DFT results

crystal & space group & system & method & remark & result \\
\hline
F-terminated α-quartz SiO$_{2}$(0001) (9.7 F/nm²) & - & etch step (*O)2SiF2 + HF(g) + H2O(g) → (*O)SiF3 + *OH + H2O(g) (HF breaking the Si-O back bond, with H2O as the proton's relay), supercell cross-section 1.44 nm² & r²SCAN+rVV10 & the saddle may be that of another motion & Si-F distance at the transition state (a bond that the reaction forms) 1.66 Å; O-H distance at the transition state (a bond that the reaction forms, shorter of two) 0.97 Å; O-H distance at the transition state (a bond that the reaction forms, longer of two) 1.09 Å; F-H distance at the transition state (a bond that the reaction breaks) 1.95 Å; O-H distance at the transition state (a bond that the reaction breaks) 1.37 Å; Si-O distance at the transition state (a bond that the reaction breaks) 1.82 Å \\
clean GaP(110) & - & etch step HF(g) → F (on 1 Ga) + H (on 1 P) (HF splitting its H-F bond, starting over Ga and P), 1.25 nm^2 surface supercell & r²SCAN+rVV10 & - & zero-point correction to the activation barrier (from the adsorbed state) -0.12 eV; zero-point correction to the transition-state energy (relative to the separated reactants) -0.07 eV; zero-point correction to the adsorption energy before reaction 0.05 eV; zero-point correction to the reaction energy (from the separated reactants to the product) 0.02 eV \\
gas-phase ion-pair formation e⁻ + Sc(NH2)(OiPr)2 → Sc(OiPr)2⁺ + NH2⁻ + e⁻ & - & - & r²SCAN-D4//ωB97X-D3(BJ) & not checked against measurements & thermochemical threshold energy at 0 K 8.95 eV \\
reactant complex of the gas-phase oxidative addition MoHCp(CO)2 + H2O → MoH2Cp(OH)(CO)2 & - & singlet spin state & r²SCAN-D4//ωB97X-D3(BJ) & not checked against measurements & enthalpy at 298 K relative to the separated reactants -86.2 kJ/mol \\
3C-carborundum & No. 216 & vanadium on the Si site, 3C polytype, charge -1, spin 1, about Td symmetry, nucleus: C with 4 Si at 1.88 to 1.90 Å, 3.61 Å from the atom with the most spin, mean of 12 alike & DFT-HSE06 & - & principal ¹³C hyperfine value (smallest in size) -0.47 MHz; principal ¹³C hyperfine value (middle in size) -0.54 MHz; principal ¹³C hyperfine value (largest in size) 0.78 MHz; core-polarization part of the isotropic ¹³C hyperfine coupling 0.02 MHz \\
monoclinic ZrO2 & P21/c & Cd on Zr's site, charge -1, spin 1/2, about C1 symmetry, nucleus: Zr with 7 O at 2.06 to 2.29 Å, 2.15 Å from the atom with the most spin & DFT-HSE06 & this charge is never the stable one; the isotropic part is numerically unsure by about 3 MHz; the isotropic part lacks core polarization & principal ⁹¹Zr hyperfine value (smallest in size) 9.37 MHz; principal ⁹¹Zr hyperfine value (middle in size) 10.1 MHz; principal ⁹¹Zr hyperfine value (largest in size) 11.6 MHz \\
(111) surface of CdF$_{2}$ & - & ligand transfer F* + TiCl4 → Cl* + TiFCl3, which hands Cl to a top Cd atom (originally bonded to 7 F), 1.50 nm^2 surface supercell & RPBE//r²SCAN+rVV10 & not checked against measurements & adsorption energy before reaction (negative if bound) 0.14 eV; reaction energy (from the separated reactants to the separated products) -0.77 eV; reaction energy (from the separated reactants to the adsorbed products, before desorption) -0.54 eV; desorption energy of the gaseous product -0.22 eV \\
gaseous BMe3(PMe3)⁺ & - & doublet, cation of: trimethyl(trimethylphosphine)boron & ωB97X-D3(BJ) & - & Hirshfeld charge on the B atom 0.08 e; least positive Hirshfeld charge on one methyl ligand -0.01 e; most positive Hirshfeld charge on one methyl ligand 0.26 e; Hirshfeld charge on the trimethylphosphine ligand 0.68 e; Hirshfeld spin population on the B atom 0.15; lowest Hirshfeld spin population on one methyl ligand 0.06 \\
reconstructed hydroxylated tetragonal SrTiO$_{3}$(001) with SrO termination, μ2-OH bridging two Sr plus lattice OH, after substitution of 5.0 OH/nm² by Cl & - & reaction OH(surface) + 1/2 Cl2(g) → Cl(surface) + 1/2 O2(g) + 1/2 H2(g), 1.21 nm^2 surface supercell & HSE06//r²SCAN+rVV10 & not checked against measurements; a rebuilt layer, which a real surface needn't reach & mean reaction energy (from zero up to this coverage) 0.82 eV \\
MgZnO$_{2}$ in space group Pmc2₁ doped to 1.3×10²¹ cm⁻³ with F on the O sublattice (3.12% of sites) & - & ordered alloy, periodic array of neutral dopants, site beside 2 Mg and 2 Zn, at the undoped r2SCAN lattice, site symmetry m, no spin-orbit coupling & HSE06 on r²SCAN geometries & not checked against measurements; another form is close in energy, and other methods may prefer it & Fermi level above the conduction band edge 1.110 eV \\
amorphous In-Ga-O with In:Ga = 1:1 & - & In atom (bonded to 6 O; 2.85 Å from the defect) at an O vacancy with one H 3.0 Å away (charge +1; as H on metal; the missing O was bonded to 2 In and 2 Ga; the metals nearest to the vacant site are In at 2.2 Å, Ga at 2.4 Å, Ga at 2.4 Å, In at 2.8 Å and Ga at 3.4 Å) & DFT-r2SCAN & not checked against measurements; a learned potential made the glass; without the cell's charged background, about 0.2 eV higher per unit of positive charge; with the core hole its sign may differ & initial-state In 1s binding-energy shift (relative to its element's mean in the defect-free film) 0.19 eV; initial-state In 1s binding-energy shift (relative to the same atom without the defect) -0.07 eV \\
the reaction CH3CH2I* → C2H5* + I* on Ru(0001) precovered with 0.6 cymene per nm² & - & 1.59 nm² cell, cymene: p-cymene & r²SCAN+rVV10//rev-vdW-DF2 & the same calculation in rev-vdW-DF2 missed its lab check on clean surfaces' barriers; any barrier to entering the layer is left out & energy of the transition state relative to the gas-phase reactant -1.11 eV \\
ordered Hf$_{0.5}$Zr$_{0.5}$O$_{2}$ & No. 4 & interstitial Pt, ordered phase of the alloy & DFT-r2SCAN & - & Bader charge of the Pt atom (defect charge +4) 1.45 e; Bader charge of the Pt atom (defect charge +2) 0.74 e; Bader charge of the Pt atom (defect charge 0) 0.00 e; Bader charge of the Pt atom (defect charge -4) -1.40 e \\
ordered In$_{0.5}$Ga$_{0.5}$As & - & primary In recoil, CuAu-ordered ZB, knock-on atom with 4 As neighbours, 144-atom box at 0 K, near-[111] recoil (≈3° off), 2° off the nearest bond, undeflected path passing 0.1 Å from the As atom 2.6 Å ahead, single 10.9 eV recoil run & RPBE on r²SCAN geometries & not checked against measurements & potential energy over the perfect crystal's (at the trajectory's highest frame) 7.94 eV \\
hydroxylated β-Ga$_{2}$O$_{3}$ substrate, (010) face, OH site density 5.8 nm^-2 (terminal) and 5.8 nm^-2 (bridging) & - & reaction OH* + N2H4 → NHNH2* + H2O (surface group's replacement), periodic surface cell, 1.37 nm² & transition-state theory on rev-vdW-DF2//r²SCAN+rVV10 & not checked against measurements; the barrier may be largely the molecule's release from another site; the products lie above the transition state & log10 of the rate of crossing the barrier in s⁻¹ (from the gas at 1 Torr, per free site, 300 °C) 3.2; log10 of the rate of crossing the barrier in s⁻¹ (from the gas at 1 Torr, per free site, 400 °C) 2.9; log10 of the rate constant of crossing the barrier in s⁻¹ (from the adsorbed state, 100 °C) -0.4; log10 of the rate constant of crossing the barrier in s⁻¹ (from the adsorbed state, 200 °C) 2.4; log10 of the rate constant of crossing the barrier in s⁻¹ (from the adsorbed state, 300 °C) 4.2; log10 of the rate constant of crossing the barrier in s⁻¹ (from the adsorbed state, 400 °C) 5.4 \\
Al substituting for Mo at the coincidence interface of tetragonal MoSi2(110) with Ti(0001) & - & most stable site, one solute atom per 0.71 nm², matched at 4:9 surface cells, rotated by 0.1°, Ti strained by 2.8% and 2.5% & DFT-r2SCAN & an idealized interface, with no sites tried inside the Ti & shortest Al-Si distance from the solute 2.42 Å; shortest Al-Ti distance from the solute 2.56 Å; shortest Al-Mo distance from the solute 2.88 Å; Hirshfeld magnetic moment of the Al solute 0.00 μB; Voronoi volume of the Al solute 14.8 Å³ \\
ordered Ga$_{0.75}$Al$_{0.25}$P & No. 215 & Pt on the Ga site, ordered phase of the alloy & DFT-HSE06 & - & emission width at 300 K (electron capture at charge 0) 0.26 eV \\
AlH(CH$_{3}$)/NiAl(110) (Al/Ni termination, acac precoverage 2.4 × 10¹⁴ cm⁻²) & - & 1.64 nm² cell, acac: acetylacetonate & rev-vdW-DF2 & - & shortest bond from adsorbate Al to surface Ni 2.40 Å; shortest bond from adsorbate Al to surface Al 2.79 Å; shortest bond from adsorbate H to surface Ni 1.56 Å; Al-C bond length within the adsorbate 1.97 Å; C-H bond length within the adsorbate 1.10 Å; Al-H bond length within the adsorbate 1.88 Å \\
amorphous In-Zn-O with In:Zn = 1:5 & - & O atom (bonded to 1 In and 2 Zn; 2.75 Å from the defect) at an O vacancy holding one H (charge +1; as H on metal; the missing O was bonded to 2 In and 2 Zn; nearest metals Zn at 2.0 Å, In at 2.2 Å, Zn at 2.3 Å, In at 2.4 Å and In at 2.8 Å) & HSE06 on r²SCAN geometries & such values missed their lab check; a learned potential made the glass & quadrupole coupling C_Q of ¹⁷O 4.02 MHz \\
amorphous In-Zn-O with In:Zn = 1:2 & - & O atom (bonded to 1 In and 2 Zn at 1.92 to 2.05 Å), no defects, quench #4 & r²SCAN with semicore states & such values missed their lab check; a learned potential made the glass & quadrupole coupling C_Q of ¹⁷O 5.24 MHz \\
amorphous Ga-Zn-O with Ga:Zn = 1:5 & - & O atom (bonded to 1 Ga and 3 Zn; 3.75 Å from the defect) at interstitial H (charge -1; as a hydroxyl; nearest metals Zn at 2.3 Å, Zn at 2.3 Å, Zn at 2.4 Å, Zn at 2.4 Å and Zn at 2.5 Å) & HSE06 on r²SCAN geometries & such values missed their lab check; a learned potential made the glass; it may ionize in a larger cell; metals trap two of the electrons, and in HSE06 such forms are almost never as stable as charge +1; includes a lasting rearrangement of the glass & quadrupole coupling C_Q of ¹⁷O 3.03 MHz \\
substrate-free Hf$_{0.5}$Zr$_{0.5}$O$_{2}$ film 6 cation layers thick, cut parallel to the (101) plane of the tetragonal P42/nmc crystal & - & indexed on a 3.6 × 3.6 × 5.2 Å cell, Hf and Zr in alternate planes, with 2 H2O taken up on each face, doped with 1 Ge for Hf per 45 Å² cell, dopants in the second cation layer at the face with the higher vacuum level before doping & PBEsol on r²SCAN+rVV10 geometries & not checked against measurements & solution energy (taking up rutile GeO2 and giving off monoclinic HfO2) -0.099 eV per Ge \\
SiF4 adsorbed on Si-terminated TaSi2(10-12) precovered with 3.9 Cl per nm² & - & 1.53 nm² cell & rev-vdW-DF2 & this method missed its lab check on clean surfaces & adsorption energy (negative if bound) -0.27 eV; change in adsorption energy from the clean surface (positive if weaker) -0.04 eV \\
tetragonal stannous oxide & - & O-site vacancy, total magnetization (μB): 1 for q = +1, 0 for q = 0 & DFT-HSE06 & one charge is never the lowest (negative U); from an extrapolated curve; such values missed their lab check & relaxation energy (charge +1, from the geometry of charge 0) 0.45 eV; Huang Rhys factor (charge +1, from the geometry of charge 0) 22 \\
cubic boron monoarsenide & - & interstitial P, q = +1 & HSE06 (partly with r²SCAN force constants) + T-matrix & not checked against measurements; from a small supercell, whose images affect the defect strongly & lowest resonant phonon-scattering frequency (sharp or broad, from the scattering phase shifts) 2.0 THz \\
monolayer of MoS2, then modified (S replaced by Cl: 1.4 per nm²) & - & recoil ejection of MoCl from the surface, kick along the outward normal to the group MoCl as a whole with ligands that it shared with its neighbours, which has 5 Mo-S and 2 Cl-Mo bonds to the surface and whose Mo lies 1.77 Å below the highest atom, 1.40 nm² cell at 0 K & r²SCAN molecular dynamics & not checked against measurements; it probably has to squeeze past another atom; the threshold for a recoil of one of its atoms alone could be quite different & threshold recoil energy 14.9 eV; ratio of the threshold recoil energy to the frozen-atom removal energy 1.39 \\
adsorbate-free Si(100) with tilted dimers in a p(2×2) arrangement & - & band of the rock of CH3 bonded to C (mixed with the rock of CH3 bonded to N; rock of CH2 bonded to C and N; the higher in wavenumber of 2 such; one mode per cell) at the reacting site after the step Hf(NEtMe)4 → Hf(NEtMe)3* + NEtMe*, supercell cross-section 1.2 nm² & rev-vdW-DF2 & not checked against measurements; the product may have lower forms & infrared intensity (per cell, field normal to the surface) 1.5 km/mol \\
interstitial O near the interface of amorphous HfO2 on amorphous In2O3 & - & 2.5 Å into the amorphous HfO2 from interface 1, bonded to 2 Hf + 1 O at charge +2, bonded to 3 Hf at charge -2 & DFT-HSE06 & one site in one model; a metastable level; this method missed its lab check; includes rebonding & vertical level above valence band of amorphous In2O3 (charge +1 to 0) 2.37 eV; relaxation energy after the vertical transition (charge +1 to 0) 1.74 eV; mass-weighted displacement ΔQ between the charge states (+1/0) 18.5 amu^½ Å \\
N substituting for O near the a-HfO$_{2}$/a-InGaZn$_{4}$O$_{7}$ interface & - & site in the amorphous InGaZn$_{4}$O$_{7}$ film, 4.0 Å off interface 2, bonds to 1 gallium and 2 zinc & TASK & one site in one model; includes a wider rearrangement of the stack; not converged with the cell's size; an unsure charge correction; the same calculation in HSE06 missed its lab check & effective correlation energy U (charge +4) -1.13 eV \\
reaction Rh(EtCp)(chd)* → Rh(cyclo[CH2CHCHCHCHCH])(EtCp)* + H* on Rh(211) precovered with 11.2 H per nm² & - & 1.78 nm² cell, chd: 1,3-cyclohexadiene & harmonic transition-state theory on rev-vdW-DF2 & this method missed its lab check on clean surfaces' barriers; the barrier may be far too high, as the path may not begin at the reactant's lowest pose; only an estimate, as no saddle converged; may be too fast, as any rise to the separated fragments isn't counted; further bonds break past the saddle & log10 of the forward rate constant in s⁻¹ (200 °C) 4.9; log10 of the forward rate constant in s⁻¹ (300 °C) 6.4; log10 of the forward rate constant in s⁻¹ (400 °C) 7.5; log10 of the reaction probability per collision from the gas (300 °C, if the layer doesn't block it) 0.0 \\
chd(ads) → cyclo[CH$_{2}$CHCHCHCHCH](ads) + H(ads) on I-precovered Mo(110) (5.3 I per nm²) & - & 1.12 nm² cell, chd: 1,3-cyclohexadiene & r²SCAN+rVV10//rev-vdW-DF2 & the same calculation in rev-vdW-DF2 missed its lab check on clean surfaces' barriers; the layer rearranges into a higher form than its reference, and a lower one may exist; any barrier to entering the layer is left out & energy of the transition state relative to the gas-phase reactant -0.41 eV \\
hafnium diboride & No. 191 & interstitial Ir (Ir$_{\mathrm{i}}$) diffusion & DFT-r2SCAN & not checked against measurements; may not be converged with the cell's size & solution energy at the highest saddle (against bulk Ir) 12.64 eV \\